According to r2SCAN meta-GGA, a neutral Te antisite on the Cd site (site 2 of 3) in Cd5ZnSe5Te (space group P3, No. 143) (36-atom cell, chemical potentials of the pure elements) has a formation energy E_f of 3.06 eV.
At the r2SCAN meta-GGA level, a neutral Zr antisite on the Cu site in Zr2CuTe4 (space group Fd-3m, No. 227) (28-atom cell, chemical potentials of the pure elements) shows a formation energy E_f of 0.89 eV.
At the r2SCAN+rVV10+SOC level, a neutral Cd vacancy (next to 2 S and 2 Se) in ordered Cd0.6Zn0.4S0.6Se0.4 (space group Imm2, No. 44) (30-atom cell, chemical potentials of the pure elements) (remark: doubtful: it includes the strain energy of another functional's geometry) shows a formation energy E_f of 3.55 eV.
At the HSE06 hybrid DFT level, a neutral H interstitial in Y2MnNiO6 (space group C2/m, No. 12) (40-atom cell, chemical potentials of the pure elements) (remark: doubtful: it includes the strain energy of another functional's geometry) shows a formation energy E_f of 3.36 eV.
At the BLYP level, a neutral native Br interstitial in TlCdSbBr6 (space group P312, No. 149) (27-atom cell, chemical potentials of the pure elements) (remark: doubtful: it includes the strain energy of another functional's geometry) shows a formation energy E_f of 1.34 eV.
According to GGA-PBEsol, a neutral N vacancy (next to 1 Ga and 3 In) in ordered Sc0.2In0.6Ga0.2N (space group R3m, No. 160) (30-atom cell, chemical potentials of the pure elements) has a formation energy E_f of 1.70 eV.
At the DFT-LDA level, a neutral Hf vacancy in HfAuAl (space group P-6m2, No. 187) (36-atom cell, chemical potentials of the pure elements) (remark: doubtful: it includes the strain energy of another functional's geometry) shows a formation energy E_f of 2.76 eV.
According to DFT-LDA, a neutral N interstitial in VRh3 (space group P6_3/mmc, No. 194) (24-atom cell, V-rich growth conditions) (remark: doubtful: it includes the strain energy of another functional's geometry) has a formation energy E_f of -0.02 eV.